Computed values

orthorhombic In3Ga5P7As (No. 25) | PBEsol | theoretical widest gap near the Fermi level: 0.843 eV | theoretical gap between filled and empty levels: 0.843 eV
trigonal Cd5ZnS3Se3 (No. 156) | PBEsol | theoretical widest gap near the Fermi level: 0.595 eV | theoretical gap between filled and empty levels: 0.595 eV